DFT results

Q: What does DFT (r2SCAN) give for Pd₈Au₂B (Imm2)?
A: The Fermi-level DOS including spin-orbit effects is 0.70 per eV per atom.